DFT results

formula, symmetry, theory, result
Ba₂RuRhSn₂, P4̄m2, PET-MAD-S 1.6 (machine-learned potential), elastic constant C44 17.48 GPa; Poisson's ratio (Hill average) 0.261; longitudinal speed of sound in a polycrystal 3.112 km/s; transverse speed of sound in a polycrystal 1.770 km/s; elastic Debye temperature 191.3 K
Zr₄NiRu, I422, MACE-MPA-0 (machine-learned potential), elastic constant C44 29.13 GPa; Poisson's ratio (Hill average) 0.383; longitudinal speed of sound in a polycrystal 4.688 km/s; transverse speed of sound in a polycrystal 2.039 km/s; elastic Debye temperature 255.1 K
AuAg, P6̄m2, PET-OMAD-S (machine-learned potential), elastic constant C44 33.87 GPa; Poisson's ratio (Hill average) 0.381; longitudinal speed of sound in a polycrystal 3.533 km/s; transverse speed of sound in a polycrystal 1.550 km/s; elastic Debye temperature 203.6 K
Ga₃Al₃P₂Sb₄, P3m1, PBEsol, elastic constant C44 26.41 GPa; Poisson's ratio (Hill average) 0.271; Vickers hardness (empirical estimate) 4.858 GPa; longitudinal speed of sound in a polycrystal 4.772 km/s; transverse speed of sound in a polycrystal 2.675 km/s; elastic Debye temperature 299.9 K